DFT results

Task: estimate the r2SCAN result for ScMn2C2 (Fddd).
Answer: C44 73.8 GPa, C55 50.3 GPa and C66 73.2 GPa